Simulation summary

- Ni3Pd3CoMn in P-4m2, -1% (001) biaxial strain: GGA-PBE strain component in the direction normal to (001) 1.155 %
- α-SnO, +0.8% (001) biaxial strain: PBE+D3(BJ) strain component in the direction normal to (001) -0.547 %
- AlGaAg2S4 in I-4, +0.8% (001) biaxial strain: GGA-PBEsol strain component in the direction normal to (001) -1.182 %
- tetragonal In2S3, -1% (001) biaxial strain: LDA strain component in the direction normal to (001) 1.347 %